DFT results

spinel ZnIn2O4 in Fd-3m, neutral Zn vacancy, 28-atom cell by DFT-PBE -> net spin magnetization integrated over the cell 1.997 Bohr magnetons, maximum atom-resolved spin moment 0.362 Bohr magnetons
Cd3ZnS2Se2 in Cm, (010) surface, 10.3 Å film by DFT (LDA) (remark: doubtful: it includes the strain energy of another functional's geometry) -> specific surface energy 0.5 J/m²
ordered SnS0.5Se1.5 in Cm, no. 8, 2D slab, 3 monolayers by DFT (LDA) (remark: doubtful) -> ionization potential (IP) 6.1 eV
ScAgSn in P31m, neutral Sc vacancy, 27-atom cell, from the pure elements by r²SCAN+D3(BJ)-ATM (remark: doubtful: it includes the strain energy of another functional's geometry) -> formation enthalpy 2.8 eV
(001) ordered Ge0.4Si0.6 surface in C2/m, no. 12, 16.0 Å slab, dangling bonds saturated with H by HSE06@PBE -> ionization potential (IP) 5.0 eV
AlBSb2 in P-4m2, no. 115, Si_B defect, 1 of 8 replaced by SCAN (remark: doubtful: it includes the strain energy of another functional's geometry) -> energy of substitution -0.3 eV
NbO4Ti in P2_1/c, no. 14 by DFT-PBE (remark: doubtful) -> net spin moment 0.0 μB per atom
CdPbTe2, V_Pb^{0} defect in a sheet, supercell size: 36 atoms by DFT-PBE -> vertical distance between the top and bottom atoms 5.675 angstrom, average outward breathing displacement of the defect's nearest neighbours -0.226 angstrom, maximum host-atom displacement Δr_max 0.483 angstrom
AlB2N3, 2D slab by SevenNet-l3i5 (machine-learned potential) (remark: doubtful: the cell and its end members may not have kept one structure) -> mixing enthalpy ΔH_mix with respect to BN and AlN in the same 2D structure 107.2 meV atom⁻¹
ordered In0.5Ga0.5Se0.5Te0.5 in P3m1, no. 156, 2D slab, 2 monolayers by HSE06@PBE (remark: doubtful) -> ionization potential (IP) 5.6 eV
NbO8Ti2W in Cm, no. 8, V_O^{0} defect (site 8 of 8), supercell size: 36 atoms by DFT-PBE -> N(E) within ~0.4 eV of E_F 0.254 states/eV per atom
1T-HfSe2 in P-3m1, sheet, 2 layers by DFT (LDA) -> ionization potential (IP) 5.7 eV
SnSi in Pmma, (001) surface, 12.2 Å film, hydrogen-capped by DFT-PBE -> slab thickness between the outermost non-H nuclei 10.35 angstrom, minimum interatomic distance excluding H atoms 2.451 angstrom
ordered Al0.5Ga1.5O3 in Cm, no. 8 by WC -> ΔE_f -2.3 eV atom⁻¹
Sr2H3I in P-3m1, neutral Cu interstitial, 24-atom cell by r²SCAN+D3(BJ) (remark: doubtful: the moment doesn't fit the electron count, so bands are partly filled on this k-mesh) -> net spin magnetization integrated over the cell 0.759 Bohr magnetons, maximum atom-resolved spin moment 0.075 Bohr magnetons
(110) cubic boron arsenide surface in F-43m, no. 216, d_slab = 5.1 Å by DFT-PBE -> specific surface energy 1.5 J/m²
(100) PbPd2Y2 surface in P4/mbm, no. 127, d_slab = 11.6 Å by vdW-DF-cx -> specific surface energy 1.5 J/m²
Bi2O6PbZr in R3, no. 146, Pb_Bi^{0} defect (site 2 of 2), supercell size: 30 atoms by HSEsol -> computed largest E_g near the Fermi energy 1.662 eV, computed ε(lowest unoccupied) − ε(highest occupied) 0.812 eV, net spin magnetization integrated over the cell 1 Bohr magnetons, maximum atom-resolved spin moment 0.192 Bohr magnetons
ordered Ba0.75Ca0.25FCl in I4mm, no. 107 by WC -> ΔE_f -3.4 eV atom⁻¹
(110) chromium disilicide surface in I4/mmm, no. 139, d_slab = 6.5 Å by DFT-PBEsol (remark: doubtful) -> mean nearest-neighbour distance 2.413 angstrom, slab thickness between the outermost nuclei 4.362 angstrom, separation of the closest pair of atoms 2.384 angstrom
hexagonal Na3P in P63/mmc, (0001) surface, 13.2 Å film by DFT-PBE -> ionization potential (IP) 2.7 eV
indium triphosphide in R-3m, no. 166, V_In^{0} defect, 32-atom cell, In-rich growth conditions by PET-OMat-S (machine-learned potential) -> formation enthalpy 2.2 eV
(11-20) ordered Si0.5Ge0.5 surface in R-3m, no. 166, 9.9 Å slab, dangling bonds saturated with H by DFT-PBEsol -> CBM depth below vacuum 3.7 eV
SnSi2GeO8 in C2 by DFT (r2SCAN) -> incompressibility 16 GPa
(001) epsilon-dititanium nitride surface in P4_2/mnm, no. 136, d_slab = 7.6 Å by DFT-PBE -> mean nearest-neighbour distance 2.008 angstrom, slab thickness between the outermost nuclei 6.045 angstrom, separation of the closest pair of atoms 1.918 angstrom
ordered PbSe0.5Te0.5 in Pm, no. 6, Pb_Te^{0} defect (site 3 of 3), supercell size: 24 atoms by LAK -> net spin magnetization integrated over the cell 2 Bohr magnetons, maximum atom-resolved spin moment 0.387 Bohr magnetons
ScCdInO4 in R3m, neutral Cd vacancy, 28-atom cell, from the pure elements by vdW-DF-C09 (remark: doubtful: it includes the strain energy of another functional's geometry) -> formation enthalpy 5.7 eV
rutile MoO2 in P42/mnm, (001) surface, 6.4 Å film by DFT-PBEsol (remark: doubtful: a missing or small moment may come from starting with too little spin, or none) -> N(E) within ~0.2 eV of E_F 0.308 states/eV per atom
Al2GaSiSr in P-3m1, no. 164, Au_Ga defect, 1 of 8 replaced by DFT-PBE -> energy of substitution -0.7 eV
O12P3RbSn4 in F-43c, no. 219 by LAK -> ΔE_f -2.2 eV atom⁻¹
InGaSe2 in R3m, sheet, 4 layers by HSE06@PBE -> computed E_g^dir 1.250 eV
AlO6Sc2Y in Cm, no. 8, Y_Sc^{0} defect (site 1 of 2), supercell size: 30 atoms by DFT-PBEsol -> computed largest E_g near the Fermi energy 3.827 eV, computed ε(lowest unoccupied) − ε(highest occupied) 3.827 eV